{"formula": "MnCuTe2", "sg": "P-3m1", "xc": "DFT (PBEsol)", "average DOS within approximately ±0.2 eV of the Fermi level [states/eV per atom]": 0.493, "mean Fermi velocity ⟨vF⟩ [10⁵ m/s]": 4.724, "spin polarization P close to the Fermi level [%]": 18.63, "highest spin magnetic moment among all atomic sites [μ_B]": 3.719}